- a (111) superlattice of perovskite BaTiO3 and BaZrO3, 2 and 2 cation planes in turn, stress-free, space group Cm: r2SCAN+rVV10 (remark: not checked against measurements) O-projected weight of the valence band edge 0.99, Ti character of the CBM 0.80, Zr character of the CBM 0.14
- perovskite BaZrO3 with 2 Hf for Zr in 8 formula units, one quasi-random cell, stress-free, space group Cmcm: r2SCAN+rVV10 (remark: not checked against measurements; its symmetry isn't settled) O-projected weight of the valence band edge 0.99, Zr character of the CBM 0.78, Hf character of the CBM 0.11, Ba character of the CBM 0.07
- perovskite CaTiO3 with 1 Sc for Ti and 1 interstitial H in 8 formula units, lowest arrangement found, stress-free, space group P1: r2SCAN+rVV10 (remark: not checked against measurements) O-projected weight of the valence band edge 0.96, Ti character of the CBM 0.95
- Sr4Ti3O10:Ba (Ruddlesden-Popper structure, 2 Ba in place of Sr per 2 f.u.), space group Cm, lowest-energy configuration sampled, fully relaxed at zero pressure: r2SCAN+rVV10 (remark: not checked against measurements) O-projected weight of the valence band edge 0.99, Ti character of the CBM 0.95
- perovskite BaZrO3 with 2 interstitial H and 1 Ba vacancy in 8 formula units, lowest arrangement found, stress-free, space group Pmm2: r2SCAN+rVV10 (remark: not checked against measurements) O-projected weight of the valence band edge 0.99, Zr character of the CBM 0.88, O character of the CBM 0.07, Ba character of the CBM 0.05
- perovskite SrZrO3 with 2 Na for Sr and 1 O vacancy in 8 formula units, lowest arrangement found, stress-free, space group Pm: r2SCAN+rVV10 (remark: not checked against measurements) O-projected weight of the valence band edge 0.96, Zr character of the CBM 0.42, O character of the CBM 0.33, Sr character of the CBM 0.24
- perovskite BaTiO3 with 1 In for Ti and 1 F for O in 8 formula units, lowest arrangement found, stress-free, space group P1: r2SCAN+rVV10 (remark: not checked against measurements) O-projected weight of the valence band edge 0.99, Ti character of the CBM 0.90, O character of the CBM 0.09
- perovskite-type SrTiO3 in which neodymium replaces 3 of the strontium atoms and aluminum replaces 3 of the titanium atoms in 8 formula units, P1, one SQS, σij = 0: r2SCAN+rVV10 (remark: not checked against measurements; 4f levels left out) O-projected weight of the valence band edge 0.96, Ti character of the CBM 0.96
- perovskite-phase GdScO3, (111) epitaxial film at a biaxial misfit strain of -2%, P21/c phase: r2SCAN+rVV10 (remark: not checked against measurements; 4f levels left out) O-projected weight of the valence band edge 0.94, Gd-projected weight of the valence band edge 0.05, Sc character of the CBM 0.77, Gd character of the CBM 0.14, O character of the CBM 0.08